First-principles data

Calculations on RbCsI2 (space group #123) with PBEsol yield a low-frequency dielectric constant of 8.6.
With MACE-MPA-0 (machine-learned potential), we obtain for Li2VOsO6 (space group R3) a volume per atom of 10.0 Å³ per atom.
Experiment gives unstrained Fe2O3 (α (hematite), R-3c) a saturation moment per atom of 0.002 μB (in a saturating field, along perpendicular to [111], weak ferromagnetic moment of canted antiferromagnet). With revPBE, we obtain for Fe2O3 (space group R-3c) (-3% biaxial strain in the (0001) plane, other dimensions held) a net magnetization of 0.40 μ_B/atom.
Calculations on Sn2PbSiO8 (space group I-4m2) with PBEsol yield a calculated energy gap of 0.21 eV.
With r²SCAN, we obtain for TiWO4 (space group #47) (+3% biaxial strain in the (100) plane) (remark: doubtful) a total energy per atom referenced to zero strain of 24.08 meV atom⁻¹.
With PBE, we obtain for L12 PdNi3 (spins ferromagnetic) a volume per atom of 12.1 Å³ per atom.
With PET-OMat-S+D3(BJ) (machine-learned potential), we obtain for In2SeS (space group #187) a single-crystal elastic constant C44 of 10.61 GPa and a Poisson's ratio from the Hill-averaged bulk and shear moduli of 0.279.
With LDA, we obtain for VBC (space group #187) (+1.2% biaxial strain in the (11-20) plane) a lattice parameter a of 2.770 Å, a c-axis length of 3.375 Å, a mass density of 5.522 g/cm^3, an average nearest-neighbour interatomic distance of 1.820 Å, a minimum distance from B to its nearest neighbors of 1.588 Å and a distance from boron to the furthest atom in its first coordination sphere of 1.596 Å.
Calculations on delta′-Al3Li (space group #221) with PBE yield a DOS near EF (about ±0.2 eV) of 0.325 states/eV per atom and a mean magnitude of the group velocity on the Fermi surface of 11.55 10⁵ m/s.
With PBEsol, we obtain for Al2PAs (space group #156) (+2.4% shear strain between [1-100] and [0001]) a lowest zone-center optical phonon frequency (negative if imaginary) of 82.57 cm⁻¹ and a direction-averaged optical dielectric constant of 8.969.
Calculations on Al4NiCo2Mn (space group #65) (Cmmm order with 43% unlike pairs) with SevenNet-l3i5 (machine-learned potential) yield an energy difference ΔE with respect to the Pmmm ordered configuration of 1.461 meV atom⁻¹.
Calculations on LuScO3 (space group #156) (+1.2% biaxial strain in the (0001) plane) with PBE yield a mean in-plane stress σ∥ (positive = tensile) of 3.420 GPa.